Simulation summary

According to PBEsol, Ge2SeS3 (C2) has a formation energy referenced to the I-42d phases of GeSe₂ and GeS₂ of 2.974 meV atom⁻¹.